{"formula": "K₂SnSeTe", "sg": "P-1", "xc": "HSE", "calculated widest DOS gap near the Fermi level EF [eV]": 1.281, "calculated occupied-unoccupied gap [eV]": 1.281}
{"formula": "YZnPS", "case": "neutral antisite P on the S sublattice in a sheet, 32-atom cell", "xc": "GGA-PBEsol", "remark": "doubtful: the moment doesn't fit the electron count, so bands are partly filled on this k-mesh", "calculated widest DOS gap near the Fermi level EF [eV]": 0.862, "calculated occupied-unoccupied gap [eV]": 0.000}
{"formula": "MgBeHg₆S₈", "sg": "F-43m", "xc": "PET-OMAD-S (machine-learned potential)", "bulk elastic modulus [GPa]": 61}
{"formula": "Mg₂Rh₂Al(100)", "sg": "P4/mbm", "case": "12.6 Å film", "xc": "rMS-RPBEl", "remark": "doubtful: it includes the strain energy of another functional's geometry", "surface formation energy [J m-2]": 1.9}
{"formula": "Ag₂Cu₂In(10-11)", "sg": "R-3m", "case": "10.0 Å film", "xc": "r2SCAN+D3(BJ)-ATM", "DOS within ~0.2 eV of EF [states/eV per atom]": 0.280}
{"formula": "Mn₂Au₃", "sg": "Fmmm", "case": "neutral Mn vacancy, 30-atom cell, Mn-rich", "xc": "MACE-MPA-0 (machine-learned potential)", "formation energy E_f [eV]": 0.7}
{"formula": "Si₈C₇Ge", "sg": "Amm2", "case": "neutral C vacancy (site 4 of 4), 32-atom cell", "xc": "HSE", "calculated occupied-unoccupied gap [eV]": 0.000}
{"formula": "Ti₄VPd₃(110)", "sg": "P4/mmm", "case": "8.1 Å film", "xc": "GGA-PBEsol", "work function [eV]": 4.2}